Computed values

[r2SCAN with HSE06 band edges] RhGe on GaP(001) (remark: this method failed a lab check: a barrier's change between two contacts on one III–V crystal; this method failed a lab check: a barrier's change between two nitrides or other such compounds on Si or Ge): Schottky barrier Φn = 1.35 eV, Schottky barrier Φp = 0.881 eV